- vertical MoS2/SbI3 heterostructure of monolayers: r2SCAN+rVV10 binding energy 12.78 meV/Å², spacing 3.563 Å, interface dipole 0.081 eV
- film of TiSi on Si(111), with interfacial Ba: r2SCAN with HSE06 band edges (remark: this method failed its lab check) electron barrier 0.29 eV, hole barrier 0.83 eV
- GaN with an amorphous Si0.9Al0.1O1.95 overlayer: r2SCAN with hybrid band edges (remark: a learned potential made the glass) hole barrier 1.799 eV
- 1T-TaS2/MoSe2 monolayer contact: r2SCAN+rVV10 with HSE06 band edges (remark: this method failed a lab check: a barrier's change between two contacts, against spectra) electron barrier 1.232 eV, hole barrier 0.573 eV